Compound, Symmetry, Method, Result
monoclinic Pd4Pt3Zn, "C2/m, no. 12", DFT-r2SCAN, N(EF) 1.33 per eV per atom
orthorhombic Hf3MgZn4, "Pmmm, no. 47", DFT-r2SCAN, mean net atomic charge of Mg from Bader analysis 1.55 e; mean net atomic charge of Hf from Bader analysis 1.05 e; mean net atomic charge of Zn from Bader analysis -1.17 e
trigonal Ag2La2SiSn, "P3m1, no. 156", DFT-r2SCAN, shear modulus μ 37.2 GPa; modulus of elasticity 94.7 GPa; Poisson's ratio (μ) 0.27; mass per unit volume 7.00 g/cm^3; bulk modulus 64.4 GPa; A^U 0.59
rhombohedral AsIRa2, "R-3m, no. 166", r2SCAN+rVV10, calculated energy gap 1.45 eV
VPd6Pt2, Fmmm, DFT-r2SCAN, magnetization M 0.00 Bohr magnetons per atom
NiPdTe6, R-3, r2SCAN+rVV10, ρ × λ (worst axis) 22.4 ×10⁻¹⁶ Ω m²
Ni2Ru2Ir5, P-1, DFT-r2SCAN, mean net atomic charge of Ni from Bader analysis 0.25 e; mean net atomic charge of Ru from Bader analysis 0.23 e; mean net atomic charge of Ir from Bader analysis -0.19 e
rhombohedral Pt3SeTe4Y8, "R-3m, no. 166", r2SCAN+rVV10, stiffness coefficient c11 111 GPa; stiffness coefficient c12 41.6 GPa; stiffness coefficient c13 55.2 GPa; stiffness coefficient c33 107 GPa; stiffness coefficient c44 39.2 GPa; stiffness coefficient c14 -13.1 GPa
monoclinic Mg2Na2O12S3, "C2/c, no. 15", DFT-r2SCAN, S 3p orbital occupancy per atom 1.2; mean energy of the filled sulfur 3p states measured from the valence band edge -6.22 eV; O 2p orbital occupancy per atom 5.0; mean energy of the filled oxygen 2p states measured from the valence band edge -2.91 eV
CaYNi4Sn2, P-6m2, DFT-r2SCAN, shortest Ni–Sn bond length 2.52 Å; shortest Y–Ni bond length 2.70 Å; shortest Ca–Ni bond length 2.93 Å
rhombohedral AuBa6In, "R-3, no. 148", DFT-r2SCAN, electron count per formula unit in the interstitial region 0.08
SrGdCuTe2S, Cmcm, r2SCAN+rVV10, Gd NQCC (absolute value) 114 MHz; highest ν_NQR(Gd) 58.7 MHz; electric field gradient Vzz at Cu -0.57 ×10²¹ V/m²; electric field gradient asymmetry η at the copper nucleus 0.82; Cu NQCC (absolute value) 3.01 MHz; highest ν_NQR(Cu) 1.66 MHz